| formula | case | functional | remark | energy of the initial state relative to the neutral dangling bond alone and HCl in the gas [eV] | energy of the transition state relative to the neutral dangling bond alone and HCl in the gas [eV] |
|---|---|---|---|---|---|
| near-interface Si dangling bond with two Si and one Ge back-bonds in the HfO2/SiO2/Si-strained Si0.75Ge0.25(001) stack | 0.4 Å into the Si0.75Ge0.25 from interface 1, the upper (001) face of Si0.75Ge0.25 against SiO2, total charge 0, reaction: Si• + HCl → Si-Cl + H | RPBE | one path at one site in one model; the released atom ends up bonded, not free; an end point may not be fully relaxed; not checked against measurements | 0.03 | 1.13 |